DFT results

When TaVTi4Ga2 in No. 139 (+2% equibiaxial strain in (001)) is calculated with SevenNet-l3i5 (machine-learned potential) (remark: doubtful: it relaxed to a cell whose proportions differ from the given one's by over 8%; without LO-TO splitting), the top zone-centre optical mode is 270 cm^-1.
When AuPO4 in I-4 is calculated with r2SCAN (remark: without LO-TO splitting), the top zone-centre optical mode is 1014 cm^-1.